DFT results

trigonal Mg2In2Te5 (P-3m1, #164)
functional: r2SCAN+rVV10 shifted to the HSE06 gap
refractive index at long wavelengths: 2.88
electronic permittivity: 8.30
refractive index at 589 nm: 3.45
birefringence at long wavelengths: 0.333
birefringence at 589 nm: 0.783
onset of direct absorption at 1 per μm: 1.55 eV

InPF6 (R-3m)
functional: DFT-r2SCAN
nearest neighbours (P–F): 1.62 Å
nearest neighbours (In–F): 3.07 Å